MgMnVB2O6 [No. 34]
functional: DFT-HSE06
calculated bandgap energy: 3.15 eV

ZrAsTe [No. 129]
functional: optB86b-vdW
calculated bandgap energy: 0.00 eV

RhRu3Si4 [No. 229]
functional: DFT-r2SCAN
calculated bandgap energy: 0.00 eV

TaMnCu6S8 [No. 115]
functional: DFT-HSE06
calculated bandgap energy: 0.95 eV

LuTlO2 [No. 166]
functional: DFT-HSE06
calculated bandgap energy: 1.93 eV

Rh2Cs3Cl9 [No. 194]
functional: r2SCAN+rVV10
calculated bandgap energy: 1.78 eV

Y2Ge2O7 [No. 12]
functional: DFT-HSE06
calculated bandgap energy: 5.94 eV

IrCoSe3 [No. 14]
functional: DFT-HSE06
calculated bandgap energy: 0.69 eV

Ga3AsSe3 [No. 160]
functional: DD-RSH-CAM with spin-orbit coupling
calculated bandgap energy: 1.78 eV
observed: Ga2.25As0.75Se2.25 (alloy, sphalerite, F-43m): band gap 1.7 eV (conductivity and Hall vs temperature)

Sn2In2Pt15Th [No. 10]
functional: DFT-r2SCAN
calculated bandgap energy: 0.00 eV

Be2LaB2O6F [No. 31]
functional: DD-r2SCANH with spin-orbit coupling
calculated bandgap energy: 8.80 eV

SnCd3Cu9Sb3Se12S [No. 146]
functional: DFT-HSE06
calculated bandgap energy: 1.82 eV